Simulation summary

compound, system, theory, remark, result
alpha-Al2O3, "Mg_Al–H_i complex, lowest-energy configuration for each charge state", r2SCAN meta-GGA, not checked against measurements, "lowest principal value of the force dipole tensor at defect charge q = 0 (positive when it dilates the crystal) 5.9 eV; P2 (q = 0), elastic dipole tensor eigenvalue with P1 ≤ P2 ≤ P3 (positive for expansion) 11.5 eV; elastic dipole tensor, max. principal value (q = 0, > 0 for expansion) 12.5 eV"
second TS in the aqueous Si-O bond-breaking reaction between HF and the Si(OH)3-OSi(OSiH3)3 cluster model of SiO2, "3 further explicit waters, etchant at 1 mol/L, associative path; at this point: H transfer", B3LYP-D4/C-PCM, -, Si–O_LG distance (LG: leaving group) 1.670 angstrom; unsigned wavenumber of the imaginary mode 424 cm-1
clean RuAl(110), "Zr atom (bonded to 3 N and 5 C) of intact adsorbed ZrCp(NMe2)3, surface concentration Γ = 1.00 nm⁻²", r²SCAN ΔSCF on r²SCAN+rVV10 geometries, "its lab check passed, but had no case like this; its calibration, in a metal, may not carry over; less sure for a transition metal in a compound", Zr 3d5/2 XPS peak position on a Fermi-referenced binding-energy scale calibrated with one measured line 180.36 eV
CCHCHCCHC adsorbed on Rh(111) already carrying 3.0 I adatoms per square nanometre, 1.01 nm² surface supercell, rev-vdW-DF2, -, "shortest C-Rh distance (adsorbate C, surface Rh) 1.93 angstrom; d_max(C-C) within the adsorbate 1.43 angstrom; longest intra-adsorbate C-H bond length 1.10 angstrom"